Calculated properties

BKS (force field) gives the (110) surface of stishovite (SiO2) [P42/mnm] (8.8 Å film) a surface energy of 2.99 J/m2. Measurements on SiO2 (amorphous) find a mean surface energy of 0.259 J/m² (296 K, surface enthalpy, dried precipitated silica gel, heat of solution calorimetry).
DFT (PBE) gives the (010) facet of gallium (Ga) [Cmce, No. 64] (film thickness 11.7 Å) a surface energy of 0.80 J/m2. In the lab, Ga (Cmce) shows a mean surface energy of 0.767 J/m² (283 to 293 K).
DFT (PBE) predicts that the (110) surface of YSc2In2N5 [I4mm] (4.7 Å film) has a surface energy of 0.83 J/m2.
DFT (PBE) gives the rhombohedral lithium niobate(11-20) surface [R3c, No. 161] (film thickness 5.2 Å) a surface energy of 0.75 J/m2.
DFT (PBE) predicts that the (100) surface of CoB [Pnma] (7.7 Å film) has a surface energy of 3.03 J/m2.
DFT (PBE) predicts that the CoFe(010) surface [Cmmm, No. 65] (film thickness 4.0 Å) (remark: doubtful: it includes the strain energy of another functional's geometry) has a surface energy of 2.91 J/m2.
r2SCAN+rVV10 gives the TaVO5(010) surface [P21/m, No. 11] (film thickness 3.7 Å) a surface energy of 0.72 J/m2.
PBE+D3 gives the β-LiPb(110) surface (film thickness 14.9 Å) (remark: doubtful: it includes the strain energy of another functional's geometry) a surface energy of 0.68 J/m2.
DFT (PBE) gives the ordered Si1.5Ge0.5C(100) surface [I-4m2, No. 119] (film thickness 4.9 Å) a surface energy of 1.34 J/m2.
DFT (PBE) gives the B3N2P(010) surface [Cm, No. 8] (film thickness 8.0 Å) a surface energy of 1.48 J/m2.
RPBE gives the ordered Hf0.5Ti0.5Se2(010) surface [P21/m, No. 11] (film thickness 7.7 Å) (remark: doubtful: it includes the strain energy of another functional's geometry) a surface energy of 0.25 J/m2.
DFT (LDA) predicts that the ordered In0.5Ga0.5As(11-20) surface [P3m1, No. 156] (film thickness 8.3 Å) (remark: doubtful: it includes the strain energy of another functional's geometry) has a surface energy of 0.58 J/m2.
DFT (PBEsol) gives the CuAu2(001) surface [C2/c, No. 15] (film thickness 6.8 Å) a surface energy of 1.09 J/m2.
PET-OMat-S (machine-learned potential) predicts that the HfVO4(010) surface [Cmmm, No. 65] (film thickness 9.9 Å) has a surface energy of 0.88 J/m2.
PET-OMat-S+D3(BJ) (machine-learned potential) gives the Ba2OS(11-20) surface [R-3m, No. 166] (film thickness 6.2 Å) a surface energy of 0.76 J/m2.
DFT (r2SCAN) gives the diyttrium carbide electride(11-20) surface [R-3m, No. 166] (film thickness 7.2 Å) (remark: doubtful: it includes the strain energy of another functional's geometry) a surface energy of 1.36 J/m2.